Computed values

With r²SCAN+rVV10, we obtain for ordered Sr0.75Ca0.25I0.5Br1.5 [C2/m, monoclinic] a field gradient Vzz (Ca) of -0.99 ×10²¹ V/m², a field gradient's asymmetry (Ca) of 0.90, a quadrupole coupling size (Ca) of 0.981 MHz, a highest NQR line (Ca) of 0.192 MHz, a field gradient Vzz (I) of 11.8 ×10²¹ V/m² and a field gradient's asymmetry (I) of 0.92.

With r²SCAN+rVV10, we obtain for C13H15N3O2S [P-1, triclinic] a field gradient Vzz (S) of 5.43 ×10²¹ V/m², a field gradient's asymmetry (S) of 0.26, a quadrupole coupling size (S) of 9.12 MHz and a highest NQR line (S) of 4.61 MHz.

Calculations on Ca4CuAg3 [Pmm2, orthorhombic] with r2SCAN yield a field gradient Vzz (Cu) of -2.89 ×10²¹ V/m², a field gradient's asymmetry (Cu) of 0.65, a quadrupole coupling size (Cu) of 15.4 MHz and a highest NQR line (Cu) of 8.22 MHz.

With r2SCAN, we obtain for La7Ru2Ge2 [Imm2, orthorhombic] a field gradient Vzz (Ge) of 3.78 ×10²¹ V/m², a field gradient's asymmetry (Ge) of 0.70, a quadrupole coupling size (Ge) of 17.9 MHz and a highest NQR line (Ge) of 2.86 MHz.

With r2SCAN, we obtain for ordered Sr0.5Ca0.5AlSi [P-3m1, trigonal] a field gradient Vzz (Si) of 0.84 ×10²¹ V/m² and a field gradient's asymmetry (Si) of 0.00.

With r²SCAN+U+rVV10, we obtain for Rb2NiBr2Cl4 [I4/mmm, tetragonal] a field gradient Vzz (Cl) of 26.0 ×10²¹ V/m², a field gradient's asymmetry (Cl) of 0.01, a quadrupole coupling size (Cl) of 51.3 MHz and a highest NQR line (Cl) of 25.7 MHz.

Calculations on TlMg4Mn6O15 [R32, rhombohedral] with r²SCAN+U yield a field gradient Vzz (Tl) of 0.43 ×10²¹ V/m² and a field gradient's asymmetry (Tl) of 0.00.

Calculations on K4U3NbO12 [Im-3m] with r²SCAN+U yield a field gradient Vzz (K) of -0.96 ×10²¹ V/m², a field gradient's asymmetry (K) of 0.00, a quadrupole coupling size (K) of 1.40 MHz, a highest NQR line (K) of 0.699 MHz and a field gradient Vzz (Nb) of 0.00 ×10²¹ V/m².